Computed values

HSE06+BSE run on reidite (ZrSiO₄) in #88 finished: ground-state direct-exciton binding energy = 0.940 eV, optical gap (lowest bright exciton) = 5.140 eV, strong-absorption onset (α = 10 μm⁻¹) = 5.015 eV, optical reflectivity at a wavelength of 589 nm = 11.86 %, optical constant n at 589 nm = 2.051; vs experimental value: ZrSiO4 (zircon, I41/amd): refractive index = 1.92 (at 589 nm, 298 K)
HSE06+BSE run on BaHgO₂ in #166 finished: ground-state direct-exciton binding energy = 1.481 eV, optical gap (lowest bright exciton) = 3.425 eV, strong-absorption onset (α = 10 μm⁻¹) = 3.276 eV, optical reflectivity at a wavelength of 589 nm = 11.61 %, optical constant n at 589 nm = 2.033
HSE06+BSE run on ZrSnSi₂O₈ in #82, superlattice, 1/1 stacking finished: ground-state direct-exciton binding energy = 0.626 eV, optical gap (lowest bright exciton) = 4.191 eV, strong-absorption onset (α = 10 μm⁻¹) = 4.098 eV, optical reflectivity at a wavelength of 589 nm = 11.99 %, optical constant n at 589 nm = 2.059
HSE06+BSE run on CaMgPN3 in Cm, 2 + 2 superlattice finished: ground-state direct-exciton binding energy = 0.693 eV, optical reflectivity at a wavelength of 589 nm = 13.61 %, optical constant n at 589 nm = 2.169
HSE06+BSE run on ordered Hf₀.₅Zr₀.₅O₂ in #4, superlattice, 4/4 stacking finished: ground-state direct-exciton binding energy = 0.537 eV, refractive index at λ = 589 nm from the Bethe–Salpeter equation = 2.255
HSE06+BSE run on cubic SrF2 in Fm-3m finished: ground-state direct-exciton binding energy = 1.368 eV, optical gap (lowest bright exciton) = 7.717 eV, refractive index at λ = 589 nm from the Bethe–Salpeter equation = 1.564; vs experimental value: refractive index = 1.442 (C1, at 589 nm)
HSE06+BSE run on LaOH in #216 (remark: doubtful) finished: ground-state direct-exciton binding energy = 0.571 eV, optical gap (lowest bright exciton) = 4.448 eV, refractive index at λ = 589 nm from the Bethe–Salpeter equation = 2.211
HSE06+BSE run on Sb₂SSe₂, two-dimensional (2D) nanosheet finished: ground-state direct-exciton binding energy = 0.267 eV, optical gap (lowest bright exciton) = 1.188 eV
HSE06+BSE run on CdCN2 in R-3m finished: ground-state direct-exciton binding energy = 0.407 eV, optical reflectivity at a wavelength of 589 nm = 13.12 %, optical constant n at 589 nm = 2.136
HSE06+BSE run on K₆OSeS in #156, superlattice, 1/1 stacking finished: ground-state direct-exciton binding energy = 0.750 eV, optical gap (lowest bright exciton) = 2.148 eV
G0W0+BSE run on TiGeO₄ in #141 finished: ground-state direct-exciton binding energy = 0.493 eV, refractive index at λ = 589 nm from the Bethe–Salpeter equation = 2.443
HSE06+BSE run on M'-YTaO₄ finished: ground-state direct-exciton binding energy = 1.134 eV, optical gap (lowest bright exciton) = 5.437 eV, refractive index at λ = 589 nm from the Bethe–Salpeter equation = 2.189
HSE06+BSE run on ordered SrMg₀.₅Zn₀.₅PF in #11, superlattice, 2/2 stacking finished: ground-state direct-exciton binding energy = 0.404 eV
HSE06+BSE run on AgC₂N₃ in #63 finished: ground-state direct-exciton binding energy = 1.056 eV, optical gap (lowest bright exciton) = 3.867 eV, refractive index at λ = 589 nm from the Bethe–Salpeter equation = 2.030
HSE06+BSE run on hexagonal delafossite YCuO₂ finished: ground-state direct-exciton binding energy = 1.075 eV, optical gap (lowest bright exciton) = 3.481 eV, refractive index at λ = 589 nm from the Bethe–Salpeter equation = 2.348
G0W0+BSE run on Al2SeSCl2 in Pm finished: ground-state direct-exciton binding energy = 0.785 eV, optical reflectivity at a wavelength of 589 nm = 11.28 %, optical constant n at 589 nm = 2.011